YRu$_2$SiP (I4mm), lattice parameters set to YFe$_2$SiP values by r2SCAN => density of states within about 0.2 eV of the Fermi level 0.367 states/eV per atom
Hf$_4$PtRh (P4/mmm) by PBEsol => volume 18.5 Å³ per atom